At the r²SCAN level, Y3Ba2Si2O8F5 (Pba2) shows an electron effective mass me* along the a direction of 0.57 m_e, an electron effective mass along c of 0.57 m_e and an electron effective mass along b of 0.63 m_e.
At the r2SCAN+U level, FeK4O4 (P-1) shows an effective electron mass at 9° to the [01−1] direction of 18 m_e.
At the r2SCAN+rVV10 level, C9H16O5Si2 (C2/c) shows an effective electron mass at 18° to the [10−1] direction of 0.85 m_e, an electron effective mass along b of 1.1 m_e and an effective electron mass at 5° to the [101] direction of 2.1 m_e.
According to r²SCAN, NpLi2O4 (Pnma) has an electron effective mass along b of 1.9 m_e and an electron effective mass along c of 2.3 m_e.
According to r²SCAN, copper selenate (CuSeO4) (C2/c) has an effective electron mass at 5° to the [10−1] direction of 6.4 m_e, an electron effective mass along b of 7.3 m_e and an effective electron mass at 7° to the [101] direction of 10 m_e.
At the r²SCAN level, double perovskite calcium orthotellurate shows an electron effective mass along b of 0.57 m_e, an electron effective mass me* along the a direction of 0.62 m_e and a me* (⊥ ab) of 0.67 m_e.
At the r2SCAN+rVV10 level, MoCuCs2S4 (Fddd) shows an electron effective mass me* along the a direction of 2.2 m_e, an electron effective mass along b of 3.7 m_e and an electron effective mass along c of 3.9 m_e.
According to r2SCAN+rVV10, PuAcNa2Se4 (P2/m) has an electron effective mass along b of 5.9 m_e, an effective mass of electrons at an angle of 15° to the crystallographic a axis of 10 m_e and an electron effective mass me* at 15° from the (001) normal of 16 m_e.